First-principles data

- monoclinic Au1 K1 S3 Zr1 (P2$_1$/m): DFT-r2SCAN calculated least direct gap with spin-orbit coupling 0.55 eV